According to OFR2, a neutral helium interstitial defect in hexagonal intermetallic MnFe6Ga (space group P-6m2, #187) (supercell of 24 atoms) (remark: doubtful) has a density of states within about 0.4 eV of the Fermi energy of 0.869 states/eV per atom, a spin polarisation of the electronic states near the Fermi level of 6.48 %, a total magnetization of the cell of 21.47 μB and a largest atomic spin magnetic moment of 3.079 μB.
According to vdW-DF3-opt2, S substituting for O (next to 4 Ca) in Ca2Ru2O7 (space group I41/amd) (1 in 28) has a density of states within about 0.4 eV of the Fermi energy of 0.578 states/eV per atom.
At the DFT (r2SCAN) level, Se substituting for At in Ca2AgO6At (space group R3) (1 in 4) shows a computed max. energy gap near E_F of 1.669 eV and a computed HOMO-LUMO gap of 0.000 eV.
At the DFT (PBEsol) level, a (11-20)-oriented slab of magnesium cyanamide (~8 Å thick, outermost Mg replaced by Cd) shows an average nearest-neighbor distance ⟨d_NN⟩ of 1.454 Å, a vertical distance between the top and bottom atoms of 6.725 Å and a distance from a substituted site to the nearest host atom in the film of 2.112 Å.
According to HSE06+D3(BJ), a two-dimensional (2D) nanosheet of monoclinic tantalum molybdenum sulfide (Ta2Mo3S10) (space group Cm, #8) (layer count 1) has a vacuum work function of 6.10 eV.
According to DFT (PBEsol), W5As4 (space group I4/m) has a bulk elastic modulus of 187 GPa.
According to DFT (PBEsol), a (110)-oriented tetragonal intermetallic Fe3Co3Pt2Ni2 surface (space group P4mm, #99) (3.9 Å thick film) has a magnetization M of 1.58 μB per atom.
At the PET-OMat-S (machine-learned potential) level, In2GaPAs2 (space group Pm) shows a volume of 26.6 Å3/atom.
According to PET-OMat-S (machine-learned potential), Zr2Ge (space group I4/mmm) (remark: without LO-TO splitting) has a highest-frequency Γ mode without LO–TO splitting of 247 cm-1.
According to r2SCAN+SOC, a neutral carbon vacancy (next to 6 W) in trigonal Ta3W3C2N4 (space group P3m1, #156) (supercell of 48 atoms) has a density of states within about 0.4 eV of the Fermi energy of 0.179 states/eV per atom.
According to r2SCAN+SOC, a neutral platinum vacancy (site 3 of 4) in tetragonal intermetallic Nb2Pt9Al (space group P4/mmm, #123) (supercell of 24 atoms) (remark: doubtful: the average over energy may be far from the value at the Fermi level itself, and can even change the other way) has a density of states within about 0.4 eV of the Fermi energy of 0.608 states/eV per atom.
At the DFT-LDA level, hexagonal intermetallic In7Ag (space group P-6m2, #187) shows a volume of 23.4 Å3/atom.
At the DFT (PBEsol) level, a (100)-oriented tetragonal intermetallic Pd4Au4Bi surface (space group I4/mmm, #139) (8.7 Å thick film) shows a vacuum work function of 4.79 eV.
According to HISS, the (110) surface of Ta2VFe (space group Fm-3m) (10.8 Å film) has a density of states within about 0.2 eV of the Fermi energy of 0.578 states/eV per atom.
At the optB88-vdW level, cadmium at the zinc position in orthorhombic intermetallic Mg5Zn (space group Pmmm, #47) (on 1 of 12 sublattice sites) (remark: doubtful: it includes the strain energy of another functional's geometry) shows an energy of substitution of 0.03 eV.
According to DFT (r2SCAN), hexagonal intermetallic Hf3Pt2NiAl3 (space group P-62m, #189) has a unit-cell edge length a of 7.049 Å, a unit-cell parameter c of 3.504 Å, a volumetric mass density of 11.73 g/cc, an average nearest-neighbor distance ⟨d_NN⟩ of 2.623 Å and a closest atom–atom distance of 2.455 Å.